Calculated properties

Task: estimate the HSE06 on r²SCAN geometries result for an O atom (bonded to 1 In and 3 Zn; 3.98 Å from the defect) at interstitial H (charge -1; as a hydroxyl; nearest metals In at 2.5 Å, In at 2.5 Å, Zn at 2.5 Å, In at 2.6 Å and In at 2.7 Å) in amorphous InGaZnO_x (In/Ga/Zn molar ratio 5/1/3) (remark: such values missed their lab check; a learned potential made the glass; it may ionize in a larger cell; metals trap two of the electrons, and in HSE06 such forms are almost never as stable as charge +1; includes a lasting rearrangement of the glass).
Answer: C_Q (e²qQ/h) of ¹⁷O 2.16 MHz

Task: estimate the PBEsol on rescaled r²SCAN geometries result for a freestanding 1.12 nm (110) film of Mo3Si (space group Pm-3n, No. 223) (atomic layers: 13, termination: Si on both faces).
Answer: DOS at EF 0.502 states/(eV atom)

Q: What does HSEsol give for a Mg–Na defect pair (Mg(Si)–Na(i)) in alpha-quartz SiO2 (space group P3221, No. 154) (lowest formation energy configuration for each q) (remark: the supercell may bias an open shell's anisotropy; depends on the cell's size; not checked against measurements)?
A: The lowest eigenvalue of the elastic dipole tensor in charge state 0 (positive for lattice expansion) is -2.6 eV, the intermediate eigenvalue of the elastic dipole tensor in charge state 0 (positive for lattice expansion) is 7.5 eV and the largest principal value of the elastic dipole tensor in charge state 0 (positive for lattice expansion) is 15.8 eV.

Q: What does LDA on r²SCAN+rVV10 geometries give for an unsupported 6-cation-layer HfO2 (101) slab cleaved from the tetragonal P42/nmc phase (indexed on a 3.6 × 3.6 × 5.2 Å cell, with 2 H2O taken up on each face, doped with 1 Al for Hf and 1 interstitial H per 45 Å² cell, dopants in the middle layers) (remark: not checked against measurements; the doped film is only metastable; sensitive to the arrangement of H; its sign can depend on which middle layer the dopants took)?
A: The ΔE_vac(doped) − ΔE_vac(undoped), both taken as the originally higher-E_vac face minus the originally lower one is 0.17 eV.

Task: estimate the r²SCAN+rVV10//rev-vdW-DF2 result for ZrF/D0_23-ZrAl3(110) (Al-terminated) (remark: the same calculation in rev-vdW-DF2 missed its lab check).
Answer: formation energy w.r.t. Zr(s) + HF(g) + H2(g) -2.24 eV

Task: estimate the HSE06-D3//r²SCAN+rVV10 result for CH4 on the bare NiO(100) surface (undissociated, 0.73 molecules/nm²) (remark: not checked against measurements; no Hubbard U).
Answer: adsorption energy E_ads (negative = exothermic) -0.24 eV

Q: What does HSE06 give for an O vacancy in the interfacial region of orthorhombic Hf0.5Zr0.5O2(100) on amorphous SiO2 (within orthorhombic-phase Hf0.5Zr0.5O2 at a distance of 1.8 Å from interface 2) (remark: one site in one model; this method missed its lab check)?
A: The ε(+2/+1) − E_VBM (orthorhombic Hf0.5Zr0.5O2) is 3.79 eV, the ε(+1/0) − E_VBM (orthorhombic Hf0.5Zr0.5O2) is 4.03 eV and the ε(0/-2) − E_VBM (orthorhombic Hf0.5Zr0.5O2) is 4.96 eV.

Q: What does BEEF-vdW on rev-vdW-DF2 geometries give for an ordered monolayer of the sulfonic acid C18H38O3S (R-SO3H → RSO3* + H*, R = octadecyl, H* on a surface anion) on bare tetragonal SrTiO3(001), SrO-ended (4.95 molecules per square nanometre, with 3 in the computational cell) (remark: not checked against measurements)?
A: The grafting energy per molecule from the vapour onto the ungrafted surface (favourable when negative) is -3.35 eV.

Task: estimate the LDA on r²SCAN+rVV10 geometries result for the short-circuited Ru(0001)/Pca2_1-Hf0.5Zr0.5O2(111)/Ru(0001) heterostructure (6 cation planes thick, ordered alloy, hcp Ru strained to fit the film, abrupt single-domain model, polarization counted from cubic fluorite, with Zn in place of all the outermost cations and 1 O removed for each outermost cation at its top interface) (remark: not checked against measurements; such voltages were far off in lab checks, mostly with the wrong sign).
Answer: built-in potential at zero displacement field (top minus bottom electron barrier) 0.84 V

Task: estimate the LDA result for parallel bilayer MoSi2N4 sliding AbBcBbA BcCaCcB → AbBcBbA CaAbAaC (sites lettered from the bottom, anions in capitals) (P = 2 GPa along the layer normal, ABC notation starting at the bottom, uppercase for anion sites) (remark: the same calculation in r2SCAN+rVV10 missed its lab check).
Answer: shear DW width (FK model) 5.80 nm

Task: estimate the binary-encounter-Bethe (BEB) theory on G0W0 levels//ωB97X-D3(BJ) result for gaseous AlCl3(NHMe2) (name: trichloro(dimethylamine)aluminium) (remark: this method missed its lab check).
Answer: maximum total ionisation cross section by electron impact 21.1 Å²

Q: What does r²SCAN give for a Zn atom (bonded to 4 O; 3.69 Å from the defect) at interstitial H (charge -1; as H on metal; nearest metals Ga at 1.6 Å, Ga at 2.1 Å, In at 3.1 Å, Ga at 3.3 Å and Ga at 3.4 Å) in amorphous InGaZnO_x (In/Ga/Zn molar ratio 1/4/1) (remark: such values missed their lab check; a learned potential made the glass; usually not the lowest form at this charge; includes a lasting rearrangement of the glass)?
A: The ⁶⁷Zn quadrupole coupling C_Q (eQV_zz/h) is -11.3 MHz and the η (EFG) is 0.53.

Q: What does LAK ΔSCF on r²SCAN geometries give for a Ga atom (neighbours O at 1.87, 1.87 and 1.95 Å; H at 1.57 Å; nearest metal Ga at 3.01 Å; 1.57 Å from the defect) at an O vacancy holding two H (charge +2; as one H on metal and a hydroxyl; the missing O was bonded to 2 Ga and 1 Zn; nearest metals Ga at 1.8 Å, Ga at 2.1 Å, Zn at 2.5 Å, Ga at 2.9 Å and Ga at 3.1 Å) in amorphous Ga-Zn oxide (Ga:Zn = 5:1) (remark: not checked against measurements; a learned potential made the glass; without the cell's charged background, about 0.2 eV higher per unit of positive charge)?
A: The Ga 2p core-level shift (CLS) from the mean Ga binding energy in the pristine film is 0.50 eV.

Q: What does r²SCAN-D4//ωB97X-D3(BJ) give for the gas-phase ligand exchange PtH(CH3)(cod) + BH3 → PtH2(cod) + BH2CH3 (cod: 1,5-cyclooctadiene) (remark: not checked against measurements)?
A: The ΔH_rxn at 298 K is -58.7 kJ mol⁻¹.

Q: What does HISS give for Mg on Al's site in rhombohedral LaAlO3 (space group R-3c) (net spin 1 μB at charge 0 and 0 μB at charge -1) (remark: such values missed their lab check)?
A: The energy of the effective phonon mode at charge 0, 1D configuration coordinate for the 0/-1 transition is 30 meV, the Franck–Condon energy EFC in final charge state -1, from the ground-state geometry of initial charge state 0 is 1.57 eV, the S (q = -1, from the q = 0 geometry) is 39, the energy of the effective phonon mode at charge -1, 1D configuration coordinate for the 0/-1 transition is 36 meV and the full width at half maximum of the emission band at 0 K for electron capture at charge 0 is 0.67 eV.

Q: What does transition-state theory on RPBE with PBEsol's prefactor give for Mo/V(110), single adatom at a close-packed step (remark: the same calculation in r2SCAN+rVV10 missed its lab check on barriers; the adatom is metastable, as it's lower once it enters or rearranges the surface)?
A: The downhill hop rate across the step edge, per path, 25 °C is 2.3e-13 s⁻¹, the downhill hop rate across the step edge, per path, 100 °C is 2.5e-08 s⁻¹, the downhill hop rate across the step edge, per path, 250 °C is 0.013 s⁻¹ and the downhill hop rate across the step edge, per path, 400 °C is 19 s⁻¹.

Q: What does transition-state theory on RPBE with r²SCAN+rVV10's prefactor give for Zn/Cu(100) (single adatom) (remark: the same calculation in r2SCAN+rVV10 missed its lab check on barriers; the prefactor is assumed, and may be tenfold off)?
A: The site-exchange rate per path with a top-layer atom, 25 °C is 0.44 s⁻¹, the site-exchange rate per path with a top-layer atom, 100 °C is 170 s⁻¹, the site-exchange rate per path with a top-layer atom, 250 °C is 160000 s⁻¹ and the site-exchange rate per path with a top-layer atom, 400 °C is 7e+06 s⁻¹.

Task: estimate the r²SCAN on HSE06 geometries result for Pt at the Zr position (Pt(Zr)) in monoclinic ZrO2 (charge -1, spin 1/2, about C1 symmetry, nucleus: Zr with 7 O at 1.99 to 2.32 Å, 3.97 Å from the atom with the most spin) (remark: hardly checked against measurements for such a metal; this charge is never the stable one; the isotropic part is numerically unsure by about 3 MHz; the isotropic part lacks core polarization; in a test radical the isotropic part was over 25% off the all-electron value).
Answer: ⁹¹Zr Fermi contact term A_iso -3.20 MHz

Q: What does r²SCAN give for Ir at the Ga position (Ir(Ga)) in GaP (N↑ − N↓ equivalent to 3 μB at q = -1 and 2 μB at q = -2) (remark: the spin is unsure; such barriers missed their lab check, and real ones can be far lower)?
A: The Eb (Marcus), electron capture, q = -1 is 0.02 eV.

Q: What does HSE06 on r²SCAN+rVV10 geometries give for Ce-doped t-ZrO2 (P42/nmc, 12.5% Ce on cation sites) (epitaxially strained to the (111) plane of the polar phase at -2% biaxial strain, in its own lowest-energy orientation, single Zr28Ce4O64 SQS) (remark: the same calculation in r2SCAN+rVV10 missed its lab check)?
A: The energy above the polar Pca2_1 film is -2.2 meV per formula unit.

Task: estimate the DD-r²SCAN result for an interstitial Rh atom (Rh(i)) in GaAs (lowest formation energy configuration for each q).
Answer: V_rel (q = +1, EF = VBM) 10.4 Å3, Ω_rel for q = +1 with EF at the conduction-band minimum 28.7 Å3, dE_f/dε_∥ ((001) biaxial strain, tension positive, charge state +1, EF = E_VBM) -56 meV/% and first derivative of the defect formation energy with respect to tensile strain, [110] uniaxial stress, q = +1, Fermi level pinned at the top of the valence band -27 meV/%

Task: estimate the transition-state theory with Eckart tunneling on ωB97M-V//ωB97X-D3(BJ) result for the gas-phase protolysis HfCl3F + HF → HfCl2F2 + HCl (remark: this method missed its lab check on rates).
Answer: log10 of the high-pressure-limit rate constant (cm³ molecule⁻¹ s⁻¹) at 100 °C -12.5, log10 of the high-pressure-limit rate constant (cm³ molecule⁻¹ s⁻¹) at 200 °C -12.6, log10 of the high-pressure-limit rate constant (cm³ molecule⁻¹ s⁻¹) at 300 °C -12.6 and log10 of the high-pressure-limit rate constant (cm³ molecule⁻¹ s⁻¹) at 400 °C -12.6

Task: estimate the r²SCAN + one-dimensional multiphonon theory with HSE06 coupling result for Fe on Zn's site in zinc-blende ZnSe (space group F-43m) (net spin 5 μB at charge +1 and 4 μB at charge 0) (remark: such values missed their lab check badly, and real capture can be far faster).
Answer: σp (direct multiphonon, 300 K, q = 0) 1.7e-16 cm²

Task: estimate the GGA-PBEsol result for a random distribution of W on the Zr sublattice of ZrN (space group Fm-3m, No. 225) (concentration 24% on the zirconium sublattice, 12.0 per 100 sites overall).
Answer: DOS at EF 0.31 states/(eV atom)

Q: What does LAK on r²SCAN geometries give for an O atom (bonded to 3 In; 3.00 Å from the defect) at interstitial H (charge +1; as a hydroxyl; nearest metals In at 2.4 Å, In at 2.4 Å, In at 2.5 Å, In at 2.7 Å and In at 3.5 Å) in am-In2O3 (remark: such values missed their lab check; a learned potential made the glass; the structure isn't a minimum in HSE06)?
A: The C_Q (e²qQ/h) of ¹⁷O is 3.66 MHz.

Task: estimate the HSE06 ΔSCF on r²SCAN+rVV10 geometries result for a C atom (in C6H15O3Ti; bonded to H, O and 2 C; one of 2 alike) of the adsorbed product of the step O-Ti(OiPr)3* + H2O → O-Ti(OH)(OiPr)2* + iPrOH (earlier: Ti(OiPr)4 binds at O-H and loses OiPr as iPrOH) on amorphous Ta2O5 with 4.7 OH per nm² (coverage 0.79 per nm²) (remark: not checked against measurements; one small patch, and a learned potential made the glass; the surface is metastable, as it has a lower form; the product may have lower forms).
Answer: core-level C 1s binding-energy shift (relative to C bonded to H, O and 2 C in gaseous Ti(OiPr)4) -0.95 eV

Task: estimate the r²SCAN+rVV10 result for the etch step O3(g) → O (on 1 Se) + O2 (near the surface, with no covalent bond to it) (O3 breaking its O-O bond) on monolayer WSe2 (1.51 nm² cell) (remark: its electronic state is in doubt).
Answer: ZPVE correction to ΔE_rxn (product relative to separated reactants) 0.01 eV

Task: estimate the DLPNO-CCSD(T)/CBS//B3LYP-D4 plus ωB97M-V/SMD solvation result for the aqueous cleavage of the Si-Si bond of SiF3-SiH2F (a cluster model of silicon) by HF (3 further explicit waters, etchant at 1 mol/L, associative path) (remark: this method missed its lab check; the change with temperature is unreliable).
Answer: common logarithm of the transition-state theory (TST) rate per bond per second in 1 molar etchant at 80 °C -5.2

Task: estimate the r²SCAN result for a Ga atom (bonded to 4 O; 2.36 Å from the defect) at interstitial H (charge -1; as a hydroxyl; nearest metals Ga at 2.4 Å, In at 2.5 Å, In at 2.8 Å, In at 3.0 Å and In at 3.6 Å) in amorphous InGaZnO_x (In/Ga/Zn molar ratio 3/2/1) (remark: not checked against measurements; a learned potential made the glass; it may ionize in a larger cell; metals trap two of the electrons, and in HSE06 such forms are almost never as stable as charge +1; without the cell's charged background, about 0.2 eV higher per unit of positive charge; with the core hole its sign may differ).
Answer: initial-state Ga 1s core-level shift (CLS) from the mean Ga binding energy in the defect-free film 0.18 eV and initial-state chemical shift of the Ga 1s XPS binding energy from the same atom's defect-free value 0.27 eV

Q: What does PBEsol on r²SCAN+rVV10 geometries give for a short-circuited Rh(111)/Hf0.5Zr0.5O2(111)/Rh(111) capacitor with the film in the ferroelectric Pca2_1 phase (6 cation planes thick, ordered alloy, fcc Rh strained to fit the film, abrupt single-domain model, polarization counted from cubic fluorite, with 1/2 O removed and 1/2 N added for each outermost cation at its top interface, polarized toward the top interface) (remark: the same calculation in HSE06 missed its lab check)?
A: The conduction-band offset from the electrode Fermi level (P away from the interface) is 1.73 eV, the electron barrier height for polarization directed toward the interface is 1.49 eV, the hole Schottky barrier height with polarization pointing away from the interface is 2.29 eV and the p-type SBH (polarization into the interface) is 2.53 eV.

Q: What does r²SCAN on r²SCAN+rVV10 geometries give for the adsorbed product of the step OH* + AcOH → OAc* + H2O on hydroxylated hexagonal La2O3(0001), with 10.0 OH per nm² (coverage 0.83 per nm²) (remark: one of several forms of this termination; the surface is metastable, as it has a lower form; the product may have lower forms)?
A: The ΔE_vac relative to the adsorbate-free surface is -0.01 eV.

Task: estimate the r²SCAN+rVV10 result for the band of the symmetric B-H stretch of BH2 bonded to two Si (one mode per cell) at the reacting site after the step B2H6(g) → BH3* + BH3(g) (at the two atoms of one dimer (bare Si and bare Si)) on otherwise H-covered Si0.25Ge0.75(001)-2×1 (2.5 nm² cell) (remark: the product may have lower forms).
Answer: ω_harm 2510 cm⁻¹, anharmonic wavenumber estimated from a Morse potential 2406 cm⁻¹ and harmonic wavenumber ν̃ of the deuterated analogue (D instead of H) 1813 cm⁻¹